First-principles data

crystal, space group, method, volume [Å³/atom]
YPtGe, P63/mmc, DFT-r2SCAN, 19.9